When the (111) facet of HfTaAl<sub>6</sub> (P4/mmm, No. 123) is calculated with PBEsol, the E<sub>surf</sub> is 1.94 J/m². When the (110) facet of Sc<sub>2</sub>Ir<sub>5</sub>B<sub>3</sub> (P4/mbm, No. 127) (another cut) is calculated with r²SCAN (remark: perhaps lowered by a distortion), the E<sub>surf</sub> is 2.06 J/m². We ran r²SCAN on the (11-3) facet of Ca2IrO6Zn (P2_1/c, monoclinic) and found that its E<sub>surf</sub> is 1.16 J/m². When interstitial Cl in Ag6SiO4(SO4) (I41/amd) is calculated with the study of a defect (r2SCAN, against HSE06's band edges, with one trapped carrier's self-interaction removed), the defect formation energy (DFE) with E<sub>F</sub> at the center of the band gap, under defect-favoring growth conditions is 2.00 eV and the interstitial formation energy at mid-gap (elemental reference) is 0.73 eV. We ran NEVPT2 on hexagonal InGaO3 (P63/mmc) and found that its ⁴A2→⁴T2 transition energy of Cr³⁺ is 1.936 eV and its E(⁴T_1(F)) of Cr³⁺ is 2.93 eV. We ran PBEsol on NbCoAs (Pnma, No. 62) and found that its cell volume per atom is 13.6 Å^3/atom. We ran r²SCAN on the (210) facet of WZn<sub>3</sub> (Pm-3m, No. 221) and found that its E<sub>surf</sub> is 2.25 J/m². When an oxygen interstitial in Ti<sub>8</sub>GaC<sub>4</sub> (I4/m, No. 87) is calculated with r²SCAN, the binding energy E<sub>b</sub> of one inserted O atom is 5.02 eV, the change in cell volume induced by one extra oxygen atom is 0.7 Å3 and the net cell magnetic moment change ΔM for one added O atom is 0.00 Bohr magnetons. When NbSe5 (P-1) is calculated with r2SCAN+rVV10, the cell volume per atom is 25.0 Å^3/atom. We ran r²SCAN on ZrSnSe4 (P2/m) and found that its cell volume per atom is 27.6 Å^3/atom. We ran HSE06 on kyawthuite (bismuth antimonate) and found that its calculated E<sub>g</sub> (direct) is 4.39 eV, its calculated fundamental gap including spin–orbit effects is 4.06 eV, its ρ is 8.25 g/cm³ and its decomposition energy ΔE<sub>d</sub> (compound minus competing phases) is -67 meV/atom. When the (101) facet of ErIrP (Pnma, No. 62) is calculated with r²SCAN, the electron work function is 2.71 eV. We ran r²SCAN on Sr2MgUO6 (P21/c) and found that its calculated VBM–CBM gap is 2.39 eV. When a neutral Cu vacancy in CuGeAsSe (Pmn21) (Cu-rich) is calculated with r²SCAN, the defect formation enthalpy ΔH<sub>f</sub> is 0.35 eV. We ran r²SCAN on Y<sub>8</sub>Si<sub>11</sub> (Imm2, No. 44) and found that its rigidity modulus is 67 GPa and its E-modulus is 162 GPa. When Sn<sub>7</sub>SiO<sub>16</sub> (R-3, No. 148) is calculated with r2SCANh, the ρ is 7.39 g/cm³ and the decomposition energy ΔE<sub>d</sub> (compound minus competing phases) is 193 meV/atom. We ran r²SCAN on the (11-20) facet of Sr<sub>24</sub>Hf<sub>5</sub>TiO<sub>36</sub> (P-3, No. 147) and found that its ionization energy is 4.02 eV. When Ruddlesden–Popper Sr<sub>3</sub>Ti<sub>2</sub>O<sub>7</sub> is calculated with HSE06, the n-type Fermi surface complexity factor N<sub>v</sub>*K* from HSE06 is 3.4, the smallest principal electron effective mass (HSE06) is 0.42 mₑ, the min[E<sub>CB2</sub>(k) − E<sub>CB1</sub>(k)] for k near the CBM (HSE06) is 0.07 eV, the assured N<sub>v</sub>*K* for electrons (HSE06) is 3.4, the assured DOS mass m<sub>d</sub>* for electrons from HSE06 is 1.40 mₑ and the smallest vertical energy difference, up to 5 eV, between the electron band and the next band near the conduction band edge in HSE06 is 0.07 eV. When the (010) facet of CsBaI<sub>3</sub> (Cmcm, No. 63) is calculated with r2SCAN+rVV10, the E<sub>surf</sub> is 0.23 J/m². When MgAlO(PO<sub>4</sub>) (Pnnm, No. 58) is calculated with r²SCAN, the calculated VBM–CBM gap is 4.99 eV. When the (101) facet of YbAgS<sub>2</sub> (I4<sub>1</sub>/amd, No. 141) is calculated with r2SCAN+rVV10, the electron work function is 5.52 eV. When Ca<sub>2</sub>Ni<sub>21</sub>B<sub>6</sub> (Fm-3m, No. 225) is calculated with r²SCAN, the E<sub>f</sub> is -0.22 eV atom⁻¹. When AgInSiSe<sub>4</sub> (I-4, No. 82) is calculated with r2SCAN+rVV10, the E<sub>f</sub> is -0.52 eV atom⁻¹. We ran BEEF-vdW, on RPBE's structures on the (110) facet of Fe<sub>4</sub>Co<sub>5</sub> (I4/mmm, No. 139) and found that its O adsorption energy (BEEF-vdW) is -0.56 eV. When Bi<sub>4</sub>As<sub>2</sub>Se<sub>3</sub> (P-3m1, No. 164) is calculated with r²SCAN, the E<sub>f</sub> is -0.22 eV atom⁻¹. When In5As3S3 (Cm) is calculated with r²SCAN, the compression modulus is 37 GPa. We ran r²SCAN on the (010) facet of AcSc<sub>11</sub>Al<sub>12</sub>N<sub>24</sub> (Pm, No. 6) and found that its E<sub>surf</sub> is 1.44 J/m². We ran r2SCANh on Sr<sub>16</sub>Ge<sub>15</sub>TaO<sub>48</sub> (Fm-3m, No. 225) and found that its ρ is 6.42 g/cm³ and its decomposition energy ΔE<sub>d</sub> (compound minus competing phases) is 78 meV/atom. We ran r²SCAN on CaAg (Cmcm, No. 63) and found that its compression modulus is 38 GPa. When spinel CdRh<sub>2</sub>O<sub>4</sub> is calculated with HSE06, the calculated VBM–CBM gap is 2.77 eV. When the (11-21) facet of MnNiAs (P-62m, No. 189) is calculated with r²SCAN, the E<sub>surf</sub> is 0.99 J/m². When Y2ReAl3 (P63/mmc) is calculated with r²SCAN, the cell volume per atom is 19.5 Å^3/atom.